First-principles data

crystal; space group; case; theory; remark; d_min(La–La) [Å]; minimum La–Si nearest-neighbor distance [Å]; d_min(Si–Si) [Å]
LaSi2; I41/amd; randomly placed Si atoms on La sites, 6.2 per 100 lattice sites, or 19% of the La sites; PBEsol; "many defects may have changed form on relaxing; not fully relaxed"; 3.92; 2.97; 2.31